Computed values

Calculations on an interstitial hydrogen atom in BiAl₂S₄ (space group No. 126) with r²SCAN with HSE06 band edges yield a trap level E_t − E_v (1+/1−) of 2.22 eV and a trap depth E_c − E_t (1+/1−) of 1.15 eV.
With DFT-r2SCAN, we obtain for La₂Pd₂In(201) surface (space group No. 127) (Pd termination above La) a work function Φ of 3.07 eV.
With r²SCAN with HSE06 band edges, we obtain for a germanium interstitial in ZrGeO₄ (space group No. 88) (at the allowed chemical potentials that minimize its formation energy) (remark: further charges may be stable) a defect formation energy with E_F halfway between the VBM and CBM of 3.72 eV.
Calculations on Ba₄Al₃Ge₅(101̄4) surface (space group No. 187) (AlGe₃ termination above 4 Ba) with DFT-r2SCAN yield a work function Φ of 3.27 eV.
With r²SCAN+rVV10 with HSE06 band edges, we obtain for an interstitial hydrogen atom in Tl₂TeO₃ (space group No. 14) a trap level E_t − E_v (1+/1−) of 2.41 eV and a trap depth E_c − E_t (1+/1−) of 0.69 eV.
With r²SCAN with HSE06 band edges, we obtain for Zn on Ag's site in AgZnAlF6 (space group P-31c) (in the growth that favours it most) a defect formation energy with E_F halfway between the VBM and CBM of 2.17 eV.
With r²SCAN with HSE06 band edges, we obtain for a nitrogen interstitial in YSc₅N₆ (space group No. 12) (remark: further charges may be stable) an E_ZPL (hole capture, initial charge 0) of 0.53 eV and a reorganization energy for hole capture by the q = 0 defect of 0.41 eV.
Calculations on a lanthanum interstitial in cubic La₂O₃ (at the allowed chemical potentials that minimize its formation energy) with r²SCAN with HSE06 band edges yield a defect formation energy of the +3 charge state for E_F at the valence band edge of -8.39 eV.
Calculations on V and Zn on each other's sites in ZnV2O4 (space group I41/a) (charge: 0) with r²SCAN+U yield a close anti-site pair energy of 1.21 eV.
With r²SCAN with HSE06 band edges, we obtain for zirconium substituting for samarium in beta-RbSmMo₂O₈ (remark: further charges may be stable; 4f levels left out) a trap level E_t − E_v (1+/0) of 4.27 eV and a donor ionization energy (1+/0) of 0.84 eV.
With DFT-r2SCAN, we obtain for BaNb₅O₈(110) surface (space group No. 83) (O (out of NbO₂) termination above NbO (out of NbO₂), NbO₂ and BaNb) a surface energy γ of 1.26 J/m².
Calculations on chromium substituting for titanium in TiGeO₄ (space group No. 14) with r²SCAN with HSE06 band edges yield a photoluminescence linewidth at 300 K for recombination of a conduction-band electron with the defect in charge state 0 of 0.63 eV.
With r²SCAN with HSE06 band edges, we obtain for iron substituting for indium in chalcopyrite AgInS₂ an unpaired-electron count n_unp at a net charge of 0 of 5 and an unpaired-electron count n_unp at a net charge of -1 of 4.
With r²SCAN with HSE06 band edges, we obtain for Si on Al's site in ZnAl2O4 spinel (space group Fd-3m) a trap level E_t − E_v (1+/0) of 5.92 eV and a donor ionization energy (1+/0) of 0.07 eV.
Calculations on a carbon vacancy defect in C₁₃H₈AgF₃N₂O₃S₂ (space group No. 2) (2i site at (0.47, 0.74, 0.23), in equilibrium with the host's decomposition products) with r²SCAN+rVV10 with HSE06 band edges yield a defect formation energy with E_F halfway between the VBM and CBM of 0.57 eV.
Calculations on tin substituting for indium in InBr₃ (space group No. 148) with r²SCAN+rVV10 with HSE06 band edges yield a trap level E_t − E_v (1+/0) of 2.14 eV, a donor ionization energy (1+/0) of 1.67 eV, an acceptor ionization energy (0/1−) of 2.46 eV and a trap depth E_c − E_t (0/1−) of 1.34 eV.
With r²SCAN+rVV10 with HSE06 band edges, we obtain for Mg on Al's site in CdAlSbTe (space group R3m) an acceptor ionization energy (0/1−) of 0.05 eV and a trap depth E_c − E_t (0/1−) of 1.73 eV.
Calculations on the (20-1) surface of NbSb2 (space group C2/m) (ending in Sb over Sb and Nb) with DFT-r2SCAN yield a Sb surface-atom displacement along the outward normal, referenced to the slab center of -0.04 angstrom.
Calculations on CeRh₂P₂(001) surface (space group No. 129) (a half layer of P termination above Ce and, on the other side, a half layer of P termination above 2 Rh) with DFT-r2SCAN yield a γ_avg of 1.53 J/m² and a mean tensile surface stress τ (in-plane average) of -0.2 N/m.
Calculations on NiSb₂F₈(111̄) surface (space group No. 15) (a half layer of F termination above Sb) with r²SCAN+U yield a surface energy γ of 0.19 J/m².
Calculations on F on S's site in Cd4SeS3 (space group R3m) (site 3a at 0 0 0.56) with r²SCAN+rVV10 with HSE06 band edges yield a trap level E_t − E_v (1+/0) of 1.69 eV, a donor ionization energy (1+/0) of 0.02 eV, an acceptor ionization energy (0/1−) of 1.69 eV and a trap depth E_c − E_t (0/1−) of 0.02 eV.
With DD-RSH-CAM, we obtain for O vacancy in Ga(IO3)3 (space group P63) (site 6c at 0.05 0.22 0.89) a trap level E_t − E_v (2+/0) of 2.44 eV and a trap depth E_c − E_t (2+/0) of 3.85 eV.
Calculations on a zirconium–vacancy defect pair (Zr_{Hf}–Vac_{Hf}) in m-HfO₂ with DFT-HSE06 (remark: the host may rearrange around Zr_Hf–v_Hf(0); the host may rearrange around v_Hf(0)) yield a pairing energy (energy released on pairing) for neutral defects of 0.04 eV.
With PBE0, we obtain for a fluorine–titanium defect pair (F_{O}–Ti_{Hf}) in HfZrO₄ (space group No. 7) (ordered mixed crystal) a pairing energy (energy released on pairing) for F_{O}• + Ti_{Hf}• ⇌ (F_{O}–Ti_{Hf})•• of 0.17 eV, a pairing energy (energy released on pairing) for F_{O}• + Ti_{Hf}× ⇌ (F_{O}–Ti_{Hf})• of 0.17 eV, a pairing energy (energy released on pairing) for F_{O}• + Ti_{Hf}′ ⇌ (F_{O}–Ti_{Hf})× of 0.50 eV and a pairing energy (energy released on pairing) for F_{O}• + Ti_{Hf}′′ ⇌ (F_{O}–Ti_{Hf})′ of 0.78 eV.
With r²SCAN+rVV10 with HSE06 band edges, we obtain for a selenium antisite on the cadmium site in Cd₄Se₃S (space group No. 31) (Wyckoff position 2a (0, 0.83, 0.48)) (remark: further charges may be stable) a photoluminescence linewidth at 300 K for recombination of a conduction-band electron with the defect in charge state +1 of 0.38 eV.
Calculations on a neutral oxygen vacancy defect in ZnPt₃O₆ (space group No. 65) (Wyckoff position 8p (0.21, 0.37, 0), O-rich conditions) with DFT-r2SCAN yield a formation energy without structural relaxation of 3.35 eV and a Δμ_tot of 0.0 μB.
Calculations on antimony substituting for tellurium in BaTe (space group No. 194) with r²SCAN+rVV10 with HSE06 band edges yield a photoluminescence linewidth at 300 K for recombination of a conduction-band electron with the defect in charge state 0 of 0.28 eV.
With r²SCAN with HSE06 band edges, we obtain for sulfur substituting for nitrogen in LiN₃ (space group No. 12) (lattice site 4i, frac. coords [0.38, 0, 0.26]) (remark: further charges may be stable) an unpaired-electron count n_unp at a net charge of +1 of 0.00, an unpaired-electron count n_unp at a net charge of 0 of 1 and an unpaired-electron count n_unp at a net charge of -1 of 0.00.
Calculations on orthorhombic Ruddlesden–Popper La₄Ni₃O₁₀(010) surface (space group No. 64) (O termination above La) with DFT-r2SCAN yield a site-projected magnetic moment of the outermost Ni atoms of 1.27 μB.
With r²SCAN with HSE06 band edges, we obtain for a strontium antisite on the dysprosium site in double perovskite Sr₂DyNbO₆ (at the allowed chemical potentials that minimize its formation energy) a defect formation energy with E_F halfway between the VBM and CBM of 0.25 eV.
Calculations on TbZnSn(0001) surface (space group No. 194) (a half layer of Tb termination above Sn) with DFT-r2SCAN yield a surface energy γ of 1.28 J/m².
Calculations on BaSrAuO₃(201̄) surface (space group No. 12) (a half layer of Ba termination above O) with DFT-r2SCAN yield a work function Φ of 2.93 eV.